Simulation summary

Within PBE0-D3(BJ) on r2SCAN+rVV10 geometries, an amorphous SiCN:H dielectric whose H atomic fraction is 39% (represented by Si36N22C28H54) (over 5 realizations of a 140-atom cell) (remark: the glass is a bond-switching model) is found to have a calculated median zone-centre band gap, inclusive of band-tail states of 5.46 eV.

Within DFT (LDA), h-BN-like Al0.83Sc0.17N with 2.08% In substitution on the cation sublattice, layers constrained to be planar (fully relaxed, single Al39Sc8InN48 SQS) (remark: not checked against measurements) is found to have an a lattice parameter of 3.352 Å and a unit-cell parameter c of 4.189 Å.